Simulation summary

At the HSE06 level, interstitial O in amorphous In-Ga oxide (In:Ga = 1:5) (at a site where it rests at charge 0 as a peroxide ion, with O bonded to Ga at 1.87 Å, Ga at 2.12 Å, and O bonded to Ga at 1.89 Å) (remark: a learned potential made the glass; not checked against measurements, and a related check on crystals missed; the RPA puts such levels lower in energy; one site in one model; includes a lasting rearrangement of the glass) shows a transition level ε(0/2−) measured down from the CBM of 1.57 eV.